formula  space group  case  theory  remark  result
Ca3Ag3AsP2  P-62c  -  DFT (PBEsol)  -  calculated density 5.463 g/cm^3; average distance from each atom to its closest neighbor 2.732 Å; unit cell dimension a 6.987 Å; unit-cell edge length c 8.349 Å; average nearest-neighbor distance around P (CN = 9) 2.811 Å; average nearest-neighbor distance around As (CN = 9) 2.887 Å
Ga4AlP5  -  thin film exposing the (100) face, thickness ≈ 9 Å, indexed as {310} in the underlying cubic cell, In substituted for the outermost Ga  DFT (PBE)  -  electron affinity χ 3.23 eV
InGaSSe  R3m  -  r2SCAN+D3(BJ)  -  calculated energy band gap 1.12 eV
GaAl4As5  Cm, #8  As-site Si (next to 3 Al and 1 Ga), sublattice concentration 1/15  PBE+D3(BJ)  -  calculated widest DOS gap near the Fermi level EF 1.217 eV; calculated energy gap between occupied and unoccupied states 0.000 eV
Sb4Se3SI4  Pm, #6  -  PBE+D3  -  average volume per atom 32.1 Å³/atom
HfZrCo2Ni2Si4  C2/m, #12  -  DFT (PBEsol)  -  electronic density of states near the Fermi level (within about 0.4 eV) 0.653 states/eV per atom
AlGaSeS  -  2D sheet  DFT (PBE)  doubtful: the cell and its end members may not have kept one structure  alloy formation energy referenced to the corresponding Al2SeS and Ga2SeS sheets -25.78 meV per atom
Al2NP  R3m, #160  (11-20)-oriented surface, film 5.2 angstroms in thickness  PBE+D3  doubtful: it includes the strain energy of another functional's geometry  surface energy per unit area 0.97 J/m²